DFT-r2SCAN run on Y4Ni3Pd (Pmm2) finished: resistivity times mean free path along worst axis = 27.7 ×10⁻¹⁶ Ω m²
DFT-HSE06 run on CuFeCrO4 (#91) finished: computed least direct gap = 2.24 eV